DFT results

A vacancy of Ge in zinc-blende SiGe (F-43m) (an ordered alloy, charge -1, spin 1/2, about Cs symmetry) was studied in PBEsol on HSE06 geometries (remark: a lower, rearranged state exists; the state is in doubt; the ground state is unsure), where its sum of Ge atomic spin populations equals 0.34 electrons and its sum of Si atomic spin populations equals 0.66 electrons.